{"formula": "mercury lead selenide Hg3Pb2Se5", "sg": "R3m, no. 160", "xc": "DFT-HSE06", "theoretical smallest direct gap [eV]": 0.620}
{"formula": "ordered GaTa0.5Nb0.5O4", "sg": "Cm, no. 8", "xc": "BEEF-vdW", "volume [Å³ per atom]": 13}
{"formula": "yttrium zirconium fluoride YZrF6", "sg": "Fm-3m, no. 225", "xc": "DFT-PBEsol", "energy of formation [eV per atom]": -3.7}
{"formula": "zirconium ruthenium palladium silicide Zr2Ru3PdSi3", "sg": "Amm2, no. 38", "xc": "MS-PBEl", "remark": "doubtful: it includes the strain energy of another functional's geometry", "energy of formation [eV per atom]": -0.8}
{"formula": "Hf-Ta-Ir compound Hf2TaIr", "sg": "P4/mmm, no. 123", "case": "on the lattice of Hf2TaNi", "xc": "DFT-r2SCAN", "resistivity times mean free path, ρλ (in the basal plane) [10⁻¹⁶ Ω m²]": 7.418, "resistivity times mean free path, ρλ (along c) [10⁻¹⁶ Ω m²]": 18.73}
{"formula": "B2PSb", "sg": "R3m, no. 160", "case": "at 4 GPa", "xc": "DFT-r2SCAN", "remark": "without LO-TO splitting", "top optical phonon [cm⁻¹]": 794}
{"formula": "BN (boron nitride)", "sg": "Fmm2, no. 42", "case": "+2% biaxial strain in the (010) plane", "xc": "rev-vdW-DF2", "theoretical band gap [eV]": 3.2, "lab value": "unstrained BN (phase not stated): band gap 6.4 eV (300 K, indirect)"}
{"formula": "zirconium tin oxide ZrSnO4", "sg": "Cmmm, no. 65", "case": "at 2 GPa", "xc": "optB88-vdW", "remark": "without LO-TO splitting", "top optical phonon [cm⁻¹]": 753}
{"formula": "SrCu2Ga", "sg": "C2/m", "xc": "vdW-DF2", "remark": "without LO-TO splitting", "top optical phonon [cm⁻¹]": 195}
{"formula": "tungsten gold selenide WAuSe4", "sg": "P2/m, no. 10", "xc": "DFT-HSE06", "theoretical band gap [eV]": 0.0}
{"formula": "Nb2Pt", "sg": "I4/mcm", "case": "+1.6% biaxial strain in the (001) plane, other dimensions held", "xc": "HISS+SOC", "density of states within about 0.2 eV of the Fermi level [states/eV per atom]": 0.547, "energy relative to the unstrained cell [meV/atom]": 15.87, "mean in-plane stress, positive in tension [GPa]": 8.797}
{"formula": "Ca-Ag-Al compound Ca3Ag2Al", "sg": "P4/mmm, no. 123", "xc": "AM05", "volume [Å³ per atom]": 24}
{"formula": "TaAu2Al", "sg": "P63/mmc", "xc": "DFT-PBEsol", "remark": "without LO-TO splitting", "top optical phonon [cm⁻¹]": 303}
{"formula": "Au-Cu-In compound AuCu2In", "sg": "P4/mmm, no. 123", "xc": "vdW-DF", "density of states within about 0.2 eV of the Fermi level [states/eV per atom]": 0.264, "mean Fermi velocity [10⁵ m/s]": 11.88}
{"formula": "CsMg4PAs2", "sg": "P4/mmm", "case": "at 1.5 GPa", "xc": "DFT (LDA)", "lowest optical phonon at the zone centre (negative if imaginary) [cm⁻¹]": 57.11}
{"formula": "Sc-Zr-Pt compound Sc2ZrPt3", "sg": "Immm, no. 71", "xc": "DFT-r2SCAN", "density of states within about 0.4 eV of the Fermi level [states/eV per atom]": 0.475}
{"formula": "Na2ZnSnCl6", "sg": "R3", "xc": "DFT (LDA)", "theoretical band gap [eV]": 2.7}
{"formula": "SnSi4Ge2C", "sg": "Pm", "case": "+1% biaxial strain in the (001) plane", "xc": "DFT-r2SCAN", "remark": "without LO-TO splitting", "top optical phonon [cm⁻¹]": 740}
{"formula": "HfSiC2", "sg": "Pmc21, no. 26", "xc": "BLYP", "volume [Å³ per atom]": 13}
{"formula": "Pt-Zn-In compound PtZnIn", "sg": "F-43m, no. 216", "xc": "DFT-PBEsol", "elastic Debye temperature [K]": 157.7}
{"formula": "1T-palladium diselenide", "case": "at 2 GPa", "xc": "optPBE-vdW", "lowest optical phonon at the zone centre (negative if imaginary) [cm⁻¹]": 106.8}
{"formula": "LaPdAuAg", "sg": "R3m", "xc": "DFT-PBEsol", "remark": "without LO-TO splitting", "top optical phonon [cm⁻¹]": 179}
{"formula": "inverse perovskite Er3InN", "xc": "DFT-HSE06", "density of states within about 0.2 eV of the Fermi level [states/eV per atom]": 0.339, "spin polarisation near the Fermi level [%]": -1.71, "largest spin moment on one atom [μB]": 3.014}
{"formula": "HgI2Cl", "sg": "P1, no. 1", "xc": "HSE06+D3", "theoretical band gap [eV]": 2.9}